Simulation summary

AgAl6Ca (P4/mmm) by r²SCAN => R at λ = 450 nm 67 %, R at λ = 550 nm 63 %, R at λ = 633 nm 59 %, R at λ = 650 nm 58 %
ZrInSb (P4/nmm) by r2SCAN+rVV10 => R at λ = 450 nm 60 %, R at λ = 550 nm 58 %, R at λ = 633 nm 64 %, R at λ = 650 nm 63 %
Hf2Mo3Si4 (P2_1/c) by r²SCAN => R at λ = 450 nm 47 %, R at λ = 550 nm 49 %, R at λ = 633 nm 54 %, R at λ = 650 nm 54 %
BiCY2 (R-3m) by r²SCAN => R at λ = 450 nm 49 %, R at λ = 550 nm 52 %, R at λ = 633 nm 51 %, R at λ = 650 nm 51 %
FeCoRhGa (F-43m) by r²SCAN => R at λ = 450 nm 51 %, R at λ = 550 nm 60 %, R at λ = 633 nm 61 %, R at λ = 650 nm 58 %
Ba2Mg6Sn3 (P-62m) by r²SCAN => R at λ = 450 nm 54 %, R at λ = 550 nm 54 %, R at λ = 633 nm 50 %, R at λ = 650 nm 49 %
HfNb6Sn6 (P6/mmm) by r²SCAN => R at λ = 450 nm 47 %, R at λ = 550 nm 50 %, R at λ = 633 nm 54 %, R at λ = 650 nm 54 %
In3Rh4Sn (I4/mmm) by r²SCAN => R at λ = 450 nm 44 %, R at λ = 550 nm 47 %, R at λ = 633 nm 45 %, R at λ = 650 nm 46 %